Y$_2$C$_3$N$_6$ in No. 12, (001)-plane biaxial strain: +2.4%, cell clamped out of plane / PET-OMat-S (machine-learned potential) / ΔE vs. the undeformed cell 8.046 meV atom⁻¹ / ⟨σ$_∥$⟩ (tension positive) 3.926 GPa